Calculations on Al7O3(PO4)5 (space group P1) with r²SCAN yield a static ε_r of 5.
Calculations on BaGa3AlThN6 (space group P1) with GGA-PBEsol yield a static ε_r of 19.
Calculations on Ti2PoO6 (space group C2/c) with HSE yield a static ε_r of 126.
Calculations on Gd6WO12 (space group R-3) with r²SCAN, with HSE06's ε∞ yield a static ε_r of 24.
With r²SCAN+rVV10, we obtain for Na3TaSeS3 (space group R3c) a static ε_r of 9.
With r²SCANh, we obtain for HgTiMoO6 (space group Pbcn) a static ε_r of 39.
Calculations on CsHgScTeSe2 (space group Cmcm) with HSEsol yield a static ε_r of 17.
With r²SCAN, we obtain for m-HfO2 a static ε_r of 18. When HfO2 (P21/c) is measured, the static permittivity is 17 (monoclinic).
With r²SCAN+U, with HSE06's ε∞, we obtain for MnVO3 (space group Cc) a static ε_r of 33.
Calculations on Li2Ti3Pd2AuIn3 (space group I-4m2) with HSEsol yield a static ε_r of 30.
With r²SCAN, we obtain for La9Al5S21 (space group R3) a static ε_r of 17.
With r²SCAN, we obtain for Cs2HfWB2O9 (space group P2_12_12_1) a static ε_r of 7.
With r²SCANh, we obtain for Ga4GeSe4 (space group I-4) a static ε_r of 11.
Calculations on Li6Mg3CrGe2O12 (space group P1) with r²SCAN+U, with HSE06's ε∞ yield a static ε_r of 6.
Calculations on Fe2TiO5 (space group P-1) with r²SCAN+U, with HSE06's ε∞ yield a static ε_r of 37.
Calculations on NdTiTaO6 (space group P312) with r²SCANh yield a static ε_r of 30. Experiment gives NdTiTaO6 (Pnma) a static permittivity of 43.1 (ceramic, at microwave frequency).
Calculations on Tl2CdTe2 (space group Ibam) with r²SCANh yield a static ε_r of 26.
Calculations on Rb2CdSiTe2Se2 (space group Fmm2) with r²SCANh yield a static ε_r of 8.
Calculations on V2O5 (space group P4_2/mbc) with r²SCAN+U yield a static ε_r of 25. Measurements on V2O5 (Pmmn) find a static permittivity of 14.
Calculations on CdVO3 (space group Pnma) with r²SCAN+U, with HSE06's ε∞ yield a static ε_r of 10.
With r²SCANh, we obtain for MgZnWO4F2 (space group P2/c) a static ε_r of 13.
With HSE, we obtain for CaLu2O4 (space group P2/m) a static ε_r of 17.
Calculations on UWO6 (space group P1) with r²SCAN+U yield a static ε_r of 66.
Calculations on MgSi2B2O8 (space group Pnma) with r²SCAN yield a static ε_r of 7.